When ilmenite-type ZnSnO3 [R-3] is calculated with r²SCAN, the D_calc is 6.76 g/cc, the formation energy with respect to competing phases is 55 meV atom⁻¹ and the atomisation energy per atom is 4.37 eV atom⁻¹.